Calculated properties

## Sc3Pd3In2Sn in Amm2
r²SCAN results
ε′(633 nm): 0.97
imaginary part of the dielectric constant at a wavelength of 633 nm: 23

## Pd₅TlTe in No. 123
r²SCAN results
ε′(633 nm): -11
imaginary part of the dielectric constant at a wavelength of 633 nm: 23

## Cu₅GaAl₂ in No. 139
r²SCAN results
ε′(633 nm): -8.1
imaginary part of the dielectric constant at a wavelength of 633 nm: 23

## Ti₄NbSiSb₂ in No. 140
r²SCAN results
ε′(633 nm): -1.4
imaginary part of the dielectric constant at a wavelength of 633 nm: 16

## HfPdAu₄ in No. 12
r²SCAN results
ε′(633 nm): 0.88
imaginary part of the dielectric constant at a wavelength of 633 nm: 18

## Zr₆MoAg in No. 139
r²SCAN results
ε′(633 nm): -3.2
imaginary part of the dielectric constant at a wavelength of 633 nm: 25

## CaCuBN in No. 129
r²SCAN results
ε′(633 nm): -1.2
imaginary part of the dielectric constant at a wavelength of 633 nm: 3.5

## NbP in I41md
r²SCAN results
ε′(633 nm): 11
imaginary part of the dielectric constant at a wavelength of 633 nm: 22

## La5Sn3N in P63/mcm
r²SCAN results
ε′(633 nm): 8.5
imaginary part of the dielectric constant at a wavelength of 633 nm: 15

## CaMg₅Rh₆ in No. 71
r²SCAN results
ε′(633 nm): -6.1
imaginary part of the dielectric constant at a wavelength of 633 nm: 12

## NdRuGe in P4/nmm
r²SCAN results
ε′(633 nm): 7.7
imaginary part of the dielectric constant at a wavelength of 633 nm: 16

## Pd4InAl3 in R-3m
r²SCAN results
ε′(633 nm): -6.7
imaginary part of the dielectric constant at a wavelength of 633 nm: 1.8

## Ti₃IrS₆ in No. 148
r²SCAN results
ε′(633 nm): 2.6
imaginary part of the dielectric constant at a wavelength of 633 nm: 13

## Y₃AlGe₃ in No. 63
r²SCAN results
ε′(633 nm): 3.5
imaginary part of the dielectric constant at a wavelength of 633 nm: 19

## BaPdAuGaSn in No. 129
r²SCAN results
ε′(633 nm): -9.9
imaginary part of the dielectric constant at a wavelength of 633 nm: 14

## BaLa₂Te₃ in No. 164
r²SCAN+rVV10 results
ε′(633 nm): 1.9
imaginary part of the dielectric constant at a wavelength of 633 nm: 3.3

## Sr₂RhSi in No. 38
r²SCAN results
ε′(633 nm): -3.4
imaginary part of the dielectric constant at a wavelength of 633 nm: 13

## Hf₂IrPt₅ in No. 55
r²SCAN results
ε′(633 nm): 10
imaginary part of the dielectric constant at a wavelength of 633 nm: 26

## LaCu₆Au₆ in No. 71
r²SCAN results
ε′(633 nm): -10
imaginary part of the dielectric constant at a wavelength of 633 nm: 14

## ordered Mg₂PtIn₀.₅Ga₀.₅ in No. 187
r²SCAN results
ε′(633 nm): 2.5
imaginary part of the dielectric constant at a wavelength of 633 nm: 17

## La₂MgNi₄Sb₃ in No. 115
r²SCAN results
ε′(633 nm): 4.5
imaginary part of the dielectric constant at a wavelength of 633 nm: 15

## MnRuGe in P-62m
r²SCAN results
ε′(633 nm): 12
imaginary part of the dielectric constant at a wavelength of 633 nm: 21

## ordered YIn₀.₅Ga₄.₅ in No. 123
r²SCAN results
ε′(633 nm): -33
imaginary part of the dielectric constant at a wavelength of 633 nm: 31

## FeH₃ in No. 221
r²SCAN results
ε′(633 nm): -2.3
imaginary part of the dielectric constant at a wavelength of 633 nm: 11

## Pd₉Bi₂Te in No. 123
r²SCAN results
ε′(633 nm): -4.7
imaginary part of the dielectric constant at a wavelength of 633 nm: 34

## LaY₅Ag₆ in No. 65
r²SCAN results
ε′(633 nm): -4.1
imaginary part of the dielectric constant at a wavelength of 633 nm: 7.6

## Sc₅Ru₆Si in No. 71
r²SCAN results
ε′(633 nm): 3.6
imaginary part of the dielectric constant at a wavelength of 633 nm: 9.3

## Sr3Au9In2 in Immm
r²SCAN results
ε′(633 nm): -13
imaginary part of the dielectric constant at a wavelength of 633 nm: 15

## Sc3ZrRu in C2/m
r²SCAN results
ε′(633 nm): 0.72
imaginary part of the dielectric constant at a wavelength of 633 nm: 20

## Pd₈Te₂Se in No. 12
r²SCAN results
ε′(633 nm): -1.2
imaginary part of the dielectric constant at a wavelength of 633 nm: 18

## Ca2ScNi7P3 in I-4m2
r²SCAN results
ε′(633 nm): -3.4
imaginary part of the dielectric constant at a wavelength of 633 nm: 15

## Hf4AlC2O in P-6m2
r²SCAN results
ε′(633 nm): 2.1
imaginary part of the dielectric constant at a wavelength of 633 nm: 23